Computed values

Q: What does ωB97M-V//ωB97X-D3(BJ) give for the gas-phase reaction between MoO2Cl2 and HI yielding the addition product MoO(OH)Cl2I (remark: not checked against measurements)?
A: The enthalpic barrier at 298 K from infinitely separated reactants along the singlet reaction path is 68.6 kJ/mol.